GGA-PBEsol run on HfTa (space group Pm-3m), -1.5% biaxial strain in the (001) plane (remark: doubtful) finished: energy relative to the unstrained structure = 0.305 meV/atom
SevenNet-0 (machine-learned potential) run on cubic quadruple perovskite SrMn7O12, (001) plane strained biaxially by -3% finished: energy relative to the unstrained structure = 8.617 meV/atom, average in-plane normal stress (+ tensile, − compressive) = -4.912 GPa
r²SCAN run on wadsleyite (Mg2SiO4) (space group Imma), +3.6% biaxial strain in the (001) plane, other dimensions held finished: energy relative to the unstrained structure = 30.23 meV/atom, average in-plane normal stress (+ tensile, − compressive) = 13.15 GPa
r²SCAN run on tetragonal Fe6Ga2N (iron gallium nitride) (space group P4/mmm), +2.4% equibiaxial strain in (001), other strain components zero (remark: doubtful) finished: energy relative to the unstrained structure = 15.75 meV/atom, average in-plane normal stress (+ tensile, − compressive) = 8.233 GPa
EAM (force field) run on FeCoPt5 (space group R3m), +1% uniaxial strain along [0001] finished: energy relative to the unstrained structure = 0.970 meV/atom, uniaxial normal stress (compression negative) = 2.238 GPa
PET-OMat-S (machine-learned potential) run on ZrAl3-type Pd3In (space group I4/mmm), -1% biaxial strain in the (001) plane finished: energy relative to the unstrained structure = 1.190 meV/atom, average in-plane normal stress (+ tensile, − compressive) = -1.149 GPa
EAM (force field) run on tetragonal Ta3Ni4 intermetallic (space group I4/mmm), +1.6% equibiaxial strain in (110), other strain components zero (remark: doubtful: it relaxed to a cell whose proportions differ from the given one's by over 8%) finished: energy relative to the unstrained structure = 6.605 meV/atom, average in-plane normal stress (+ tensile, − compressive) = 4.723 GPa
GFN1-xTB (tight binding) run on monoclinic Nb6Cr intermetallic (space group C2/m), (010) plane strained biaxially by +1% finished: energy relative to the unstrained structure = 1.738 meV/atom, average in-plane normal stress (+ tensile, − compressive) = 1.298 GPa
GGA-PBEsol run on tetragonal Pb4CdS3Se2 (space group I4/mmm), uniaxially strained by +1.2% along [001] finished: energy relative to the unstrained structure = 1.271 meV/atom, uniaxial normal stress (compression negative) = 1.340 GPa
GGA-PBEsol run on SrCu2GeS4 (space group P3221), +4.5% uniaxial strain along [11-20] finished: energy relative to the unstrained structure = 9.325 meV/atom, uniaxial normal stress (compression negative) = 3.477 GPa
GGA-PBEsol run on Cu4Ag2PdIn3Sn2 (space group Pm), +3% uniaxial strain along [001] (remark: doubtful) finished: energy relative to the unstrained structure = 2.364 meV/atom
PET-OMAD-S (machine-learned potential) run on tetragonal Mg5Pd4Pt intermetallic (space group P4/mmm), shear strain of +1.12% between the [100] and [001] directions finished: energy relative to the unstrained structure = 0.428 meV/atom, shear stress = 0.780 GPa
MACE-MPA-0 (machine-learned potential) run on Mg7S5Se2 (space group R-3m), -2.4% biaxial strain in the (0001) plane, other dimensions held finished: energy relative to the unstrained structure = 12.55 meV/atom, average in-plane normal stress (+ tensile, − compressive) = -4.791 GPa
SevenNet-l3i5 (machine-learned potential) run on tetragonal BaSrCo4P8 (barium strontium cobalt phosphide) (space group P4/mmm), (001) plane strained biaxially by +3% finished: energy relative to the unstrained structure = 15.51 meV/atom, average in-plane normal stress (+ tensile, − compressive) = 4.743 GPa
PET-OMat-S+D3(BJ) (machine-learned potential) run on orthorhombic Na2H11PO8 (space group Pmn21), uniaxially strained by +3% along [100] finished: energy relative to the unstrained structure = 1.200 meV/atom, uniaxial normal stress (compression negative) = 1.273 GPa
GGA-PBEsol run on tetragonal WAu4 intermetallic (space group I4/m), uniaxially strained by +2% along [100] finished: energy relative to the unstrained structure = 1.493 meV/atom, uniaxial normal stress (compression negative) = 1.551 GPa
N12 run on Mg5NiIn (space group P4/mmm), -0.75% biaxial strain in the (001) plane (remark: doubtful) finished: energy relative to the unstrained structure = 0.434 meV/atom
r²SCAN run on stannite-type Cu2ZnSiTe4, (001) plane strained biaxially by +2.4% finished: energy relative to the unstrained structure = 6.708 meV/atom, average in-plane normal stress (+ tensile, − compressive) = 1.632 GPa
PET-OMat-S (machine-learned potential) run on tetragonal MgY2 intermetallic (space group I4/mmm), (100) plane strained biaxially by +0.75% finished: energy relative to the unstrained structure = 0.552 meV/atom, average in-plane normal stress (+ tensile, − compressive) = 0.392 GPa
r²SCAN run on cubic ReSTe (space group F-43m), uniaxially strained by -3% along [110] finished: energy relative to the unstrained structure = 8.349 meV/atom, uniaxial normal stress (compression negative) = -4.135 GPa
PET-OMat-S (machine-learned potential) run on D019 WCo3 (space group P63/mmc), (10-10) plane strained biaxially by +1.6% finished: energy relative to the unstrained structure = 8.770 meV/atom, average in-plane normal stress (+ tensile, − compressive) = 7.403 GPa
PET-MAD-S 1.6 (machine-learned potential) run on hexagonal Ti4GeC2P (space group P-6m2), uniaxial strain ∥ [11-20]: +1%, transverse dimensions constant finished: energy relative to the unstrained structure = 1.066 meV/atom, uniaxial normal stress (compression negative) = 2.653 GPa
SevenNet-l3i5 (machine-learned potential) run on hexagonal Hf6PtAl2 intermetallic (space group P-62m), uniaxially strained by +1.6% along [1-100] finished: energy relative to the unstrained structure = 1.219 meV/atom, uniaxial normal stress (compression negative) = 1.220 GPa
SevenNet-l3i5 (machine-learned potential) run on AlIn2GaP3Sb (space group Pm), +1.6% biaxial strain in the (001) plane, other dimensions held finished: energy relative to the unstrained structure = 5.708 meV/atom, average in-plane normal stress (+ tensile, − compressive) = 2.150 GPa